Computed values

| Compound | Symmetry | Case | Theory | Remark | Result |
|---|---|---|---|---|---|
| ScPdGe | P-62m | r2SCAN structure | DFT-r2SCAN | - | average Fermi velocity 4.17 ×10⁵ m/s |
| alpha-Al$_{2}$O$_{3}$ | No. 167 | C$_\text{O}$ center, charge 0, C2 symmetry, local vibrational mode: the only one | PBEsol at r²SCAN's lattice | its lab check passed, but had no case like this; may lie within the host's longitudinal optical band | harmonic vibrational frequency 899 cm⁻¹ |
| bare Cu(111) | - | reaction Ru(tmm)(CO)3 → Ru(tmm)(CO)2* + CO* (Ru(tmm)(CO)3 = tricarbonyl(trimethylenemethane)ruthenium) at a full inhibitor layer of hexafluoroacetylacetone (enol) (bound by Hhfac → C5HO2F6* + ½ H2; 2.7 per nm²), 1.48 nm² cell, gas at 10 Pa | transition-state theory on optB88-vdW//r²SCAN+rVV10 | not checked against measurements; a higher saddle may lie on the way; a product has no bond to the surface, and might desorb; from a constrained structure, not a true saddle; the inhibitors move aside, over an unknown barrier; the product can fall back, so it assumes a further step that takes 1 s; with estimated vibrations | log10 of the net turnover frequency in s⁻¹ at 150 °C, neglecting competing reactions -22.5; log10 of the net turnover frequency in s⁻¹ at 250 °C, neglecting competing reactions -20.7; log10 of the net turnover frequency in s⁻¹ at 350 °C, neglecting competing reactions -19.5 |
| gaseous InI2⁺ | - | singlet, cation of: indium diiodide | ωB97X-D3(BJ) | - | Hirshfeld charge of the indium atom 0.73 e; charge on each iodine atom by Hirshfeld partitioning 0.14 e |
| ScRu$_{3}$C (scandium ruthenium carbide) | No. 221 | r2SCAN structure | LAK + Boltzmann transport with a constant mean free path | the same calculation in r2SCAN missed its lab check | initial slope dρ_H/dB of the ordinary Hall resistivity at 295 K (negative if electron-like) 1.82 ×10⁻¹⁰ m³/C |
| 2L H-MoTe$_{2}$ (parallel, AbA BcB) | - | under a vertical pressure of 0.5 GPa, sites lettered from the bottom, anions in capitals | DFT (LDA) | not checked against measurements | interlayer gap Δz between the interfacial atomic planes 3.257 Å; potential step (top vacuum minus bottom vacuum) -77.9 mV; interlayer shear mode of rigid layers 19.9 cm⁻¹; wavenumber of the rigid-layer breathing mode 28.4 cm⁻¹; energy separation of the two uppermost valence bands at the K point 95 meV; V$_{top}$ − V$_{bottom}$ (mean electrostatic potential at each layer's atoms) -72.3 mV |
| bare Ru(0001) | - | C atom (in C4O4W; bonded to O and W; one of 2 alike) of the adsorbed product of the step W(CO)5* → W(CO)4* + CO* (earlier: W(CO)6 dissociates at its bond to CO), coverage 0.99 per nm² | r²SCAN on r²SCAN+rVV10 geometries | the product may have lower forms | Bader charge on C in the ground state 0.90 e; C Bader charge (core-hole state, incl. hole charge) 0.25 e; adsorbate's uptake of Bader electrons in response to core ionisation (overstates the charge transfer) 0.95 |
| adsorbate-free Ir(111) | - | C atom (bonded to H and 2 C, and to Ir of the surface; C-C 1.43 to 1.48 Å, C-surface Ir 2.28 Å) of intact adsorbed CpH, coverage 0.98 per nm² | r²SCAN+rVV10 | - | interatomic distance between bonded C and H atoms 1.09 Å; perpendicular height above the outermost heavy atom of the adsorbate-free substrate 2.1 Å |
| cubic BAs | F-43m | Fe on B's site, neutral, 1 unpaired electron, 1e20 defects/cm³ | PBEsol (partly with r²SCAN force constants) + T-matrix and Boltzmann transport | the same calculation in r2SCAN missed its lab check; leaves out scattering by the defect's spin or reorientation; rough, as its spin state depends on the k-points | average mass-only phonon-defect scattering rate at 1.5 THz 0.10 ns⁻¹; average mass-only phonon-defect scattering rate at 2 THz 0.36 ns⁻¹; average mass-only phonon-defect scattering rate at 3 THz 3.0 ns⁻¹; average mass-only phonon-defect scattering rate at 4 THz 21 ns⁻¹; average mass-only phonon-defect scattering rate at 6 THz 13 ns⁻¹; average mass-only phonon-defect scattering rate at 8 THz 5.5 ns⁻¹ |
| a single B adatom on bare θ-TaN(0001), ending in Ta | - | - | rev-vdW-DF2 | not checked against measurements | ΔE$_{ads}$ from the free atom (negative = exothermic) -5.957 eV |
| gas-phase dissociative electron attachment e⁻ + Si(OH)(OEt)3 → Si(OEt)3 + OH⁻ | - | - | PBE0-D3(BJ)//ωB97X-D3(BJ) | not checked against measurements | 0 K thermochemical threshold energy 4.06 eV |
| isolated neutral Ge–Ir diatomic system | - | lowest electronic state found, head-on collision, by centre-of-mass energy | scalar-relativistic r²SCAN | not checked against measurements | apsis of the collision at 300 eV 0.900 Å; apsis of the collision at 1000 eV 0.670 Å; apsis of the collision at 3000 eV 0.4964 Å |
| gaseous 4-methylamino-3-penten-2-one (Hacnac) | - | O atom (bonded to C; accepting an H bond from N), isolated molecule | r²SCAN ΔSCF on r²SCAN+rVV10 geometries | - | oxygen 1s ionisation energy referred to the vacuum level and calibrated against one measured line 536.06 eV; E$_{B}$(O 1s) − E$_{B}$(O 1s of O bonded to 2 H in gas-phase H$_{2}$O) -3.84 eV; O 1s CLS in the initial-state approximation, relative to O bonded to 2 H in an isolated H$_{2}$O molecule -1.38 eV; final-state effect on the O 1s core-electron binding energy shift from O bonded to 2 H in gaseous H$_{2}$O -2.46 eV |
| the gas-phase dissociative electron attachment e⁻ + GaMe2(OiPr) → GaMe2 + OiPr⁻ | - | - | B2GP-PLYP-D3(BJ)//ωB97X-D3(BJ) | not checked against measurements | 0 K thermochemical threshold energy 2.45 eV |
| single Ir atom on freestanding pristine monolayer 1H-MoTe$_{2}$ | - | - | rev-vdW-DF2 on r²SCAN+rVV10 geometries | the same calculation in r2SCAN+rVV10 missed its lab check | E$_{bind}$ at the most favourable binding site, free-atom reference, positive when bound 5.51 eV; saddle-point energy for permeation relative to the free atom -3.37 eV |
| α-Si$_{3}$N$_{4}$ | - | Hf$_\text{Si}$ center, on the 6c site with 4 N neighbours at a mean 1.74 Å | DFT-HSE06 | - | Hf–N nearest-neighbour bond length for charge 0 1.98 Å; Hf displacement from the ideal lattice site, charge state 0 0.13 Å; Hf–N nearest-neighbour bond length for charge -1 1.99 Å; Hf displacement from the ideal lattice site, charge state -1 0.28 Å; Hf–N nearest-neighbour bond length for charge -2 2.02 Å; Hf displacement from the ideal lattice site, charge state -2 0.24 Å |
| free-standing (100) slab of antipolar orthorhombic (Pbca) ZrO$_{2}$ with 6 cation layers | - | indexed on a 10.1 × 5.3 × 5.1 Å cell, with 1 HCl taken up on each face per 27 Å² cell | r²SCAN+rVV10 | not checked against measurements | mean surface M–(μ_2-OH) distance 2.13 Å; Bader group charge averaged over surface OH species with 2-fold cation coordination -0.68 e |
| amorphous oxide with a metal composition of In:Ga:Zn = 1:2:1 | - | O atom (bonded to 2 Ga and 1 Zn; 3.82 Å from the defect) at an O vacancy holding one H (charge +1; as H on metal; the missing O was bonded to 3 Ga; nearest metals Ga at 1.9 Å, Ga at 2.3 Å, Ga at 2.3 Å, Zn at 2.5 Å and Ga at 3.4 Å) | LAK on r²SCAN geometries | such values missed their lab check; a learned potential made the glass | ¹⁷O C_Q 4.48 MHz |
| NiAs-type PdTe | - | r2SCAN structure | r²SCAN + Boltzmann transport with a constant relaxation time | this method missed its lab check on Hall coefficients for a constant mean free path; the mean Hall coefficient's sign depends on the scattering that is assumed | 295 K ordinary Hall coeff. (low field, B along a, − for electrons, + for holes) 1.92 ×10⁻¹⁰ m³/C; low-field ordinary Hall coefficient R$_{H}$ at 295 K for B ∥ c -1.29 ×10⁻¹⁰ m³/C; ordinary R$_{H}$ at 295 K (low-field limit, directional average, negative if electron-like) 0.852 ×10⁻¹⁰ m³/C |
| gas-phase reaction SnEt4 + H2S → SnEt3(SH) + C2H6 | - | - | CCSD(T)//PBE0-D3(BJ) | not checked against measurements | molar enthalpy of reaction, Δ_rH_m, at 298 K -92.6 kJ mol⁻¹ |
| clean Si(001)-(2×1) | - | reaction SnH4(g) → SnH3* + H* (dissociative adsorption) at neighbouring atoms of two dimers in one row (bare Ge and bare Ge), 2.36 nm² cell | r²SCAN+rVV10 | not checked against measurements; a state with two lone dangling bonds may have a lower, spin-polarized form | E(product) − E(separated reactants) -1.90 eV |
| H–Si(100)(2×1) with one Si–H bond per dimer atom | - | band of the bend of SiH bonded to three Si (2 modes per cell) at the reacting site after the step Si-H* + HfBr4 → Si-HfBr3* + HBr, 1.2 nm² cell | DFT-PBEsol | the product may have lower forms | harmonic freq. (intensity-weighted avg.) 581 cm⁻¹ |
| Al(CH$_{3}$CH(CH$_{3}$)O)Cl$_{2}$ on the Al-terminated Al$_{3}$Ti(110) surface | - | - | RPBE//rev-vdW-DF2 | the same calculation in rev-vdW-DF2 missed its lab check | adsorption energy ΔE$_{ads}$ (exothermic negative) -1.47 eV; E$_{f}$ [Al(s)/CH$_{4}$(g)/H$_{2}$O(g)/HCl(g)/H$_{2}$(g) references] -1.48 eV |
| an O vacancy in a stack of monoclinic HfO2(010) between TiN(001) electrodes with 7.5 more O per nm² | - | 4.6 Å from the electrode's outer plane at interface 1, in the monoclinic HfO2, at a site bonded to 4 Hf, 9.4×10¹³ per cm² | LAK | one site in one model; only metastable here; not checked against measurements | E$_{f}$ at the electrode's E$_{F}$ (O$_{2}$ molecule reference) 6.12 eV; gettering energy of this site's O into the electrode on an inner N site, the N moving towards the interface or into it (negative if exothermic) 5.55 eV; energy cost of moving oxygen from this site into an existing nitrogen vacancy in the electrode (negative when favourable) 0.93 eV; ΔE$_{seg}$ of O from this site to the nearer interface (negative = favourable) 3.87 eV |